We ran HSE06 on orthorhombic Ru6Ta3Mo3Ni4 (Fmm2, no. 42) (remark: doubtful: it includes the strain energy of another functional's geometry) and found that its Ru3Mo3Ni2–Ru3Ta3Ni2 mixing energy (P4mm endmembers as reference) is -33.60 meV/atom.

When orthorhombic Ru6TaMo5Ni4 (Fmm2, no. 42) is calculated with HSE06 (remark: doubtful: it includes the strain energy of another functional's geometry), the Ru3Mo3Ni2–Ru3Ta3Ni2 mixing energy (P4mm endmembers as reference) is -6.952 meV/atom.